Simulation summary

According to DFT (LDA), As substituting for Si (site 2 of 5) in Si4C in Imm2 (1 in 40) has a density of states within about 0.4 eV of the Fermi energy of 0.100 states/eV per atom.